As measured, Sb2Se3 (Pnma) has a formation enthalpy of -127.6 kJ/mol (orthorhombic, 298 K). Calculations on Sb<sub>2</sub>Se<sub>3</sub> (antimony selenide) (Pnma, #62) with PBE+D3 yield a heat of formation of -0.27 eV atom⁻¹.
In experiments on Bi2Se3 (R-3m), the formation enthalpy is -0.2901 eV/atom (298 K, thermochemical measurement). Calculations on orthorhombic Bi2Se3 (Pnma) with vdW-DF2 (remark: doubtful: it includes the strain energy of another functional's geometry) yield a heat of formation of -0.32 eV atom⁻¹.
With PBE, we obtain for LuGaO<sub>3</sub> (P6<sub>3</sub>/mmc, #194) (remark: doubtful: it includes the strain energy of another functional's geometry) a heat of formation of -2.62 eV atom⁻¹.
Calculations on Li2TaNbO6 (R3) with PBE yield a heat of formation of -2.65 eV atom⁻¹.
With PBE, we obtain for ScIn<sub>3</sub>Al<sub>2</sub>N<sub>6</sub> (Cm, #8) a heat of formation of -0.74 eV atom⁻¹.
Calculations on ordered Ta<sub>0.5</sub>Nb<sub>0.5</sub>C (R-3m, #166) with LDA yield a heat of formation of -0.68 eV atom⁻¹.
Experiment gives SnO2 (cassiterite, P42/mnm) a formation enthalpy of -581 kJ/mol (298 K). Calculations on SnO<sub>2</sub> (tin dioxide) (P3<sub>1</sub>21, #152) with r2SCAN (remark: doubtful: it includes the strain energy of another functional's geometry) yield a heat of formation of -1.51 eV atom⁻¹.
Calculations on ordered In<sub>0.5</sub>Ga<sub>0.5</sub>AlSe<sub>3</sub> (R3, #146) with PBE yield a heat of formation of -0.60 eV atom⁻¹.
Calculations on NaTi<sub>2</sub>O<sub>4</sub> (Fd-3m, #227) with PBEsol yield a heat of formation of -2.85 eV atom⁻¹.
In the lab, ZnSe (cubic, F-43m) shows a formation enthalpy of -168 kJ/mol. With PET-OMAD-S (machine-learned potential), we obtain for wurtzite zinc selenide a heat of formation of -0.67 eV atom⁻¹.
With PBE, we obtain for MnCo<sub>2</sub>Ni (Pmm2, #25) a heat of formation of 0.05 eV atom⁻¹.
Calculations on Au<sub>6</sub>CdZrS<sub>6</sub> (R3, #146) with MACE-MPA-0+D3(BJ) (machine-learned potential) yield a heat of formation of -0.26 eV atom⁻¹.